r²SCAN predicts that a Zn atom (bonded to 3 O; 2.95 Å from the defect) at interstitial H (charge -1; as a hydroxyl; nearest metals In at 2.7 Å, In at 2.8 Å, In at 2.8 Å, Ga at 2.8 Å and Ga at 2.9 Å) in underdense amorphous InGaZnO4 of density 4.75 g/cm³ (remark: such values missed their lab check; a learned potential made the glass; it may ionize in a larger cell; metals trap two of the electrons, and in HSE06 such forms are almost never as stable as charge +1; includes a lasting rearrangement of the glass) has an electric quadrupole interaction constant C_Q(⁶⁷Zn) of 48.8 MHz and a η_Q of 0.77.